Formula, Symmetry, Functional, Electronic dielectric permittivity εel (r2SCAN meta-GGA)
orthorhombic strontium azide (Sr(N₃)₂), "Fddd, orthorhombic", r²SCAN, 2.78
tetragonal LaBiO₂I₂, "P4mm, tetragonal", r²SCAN, 5.70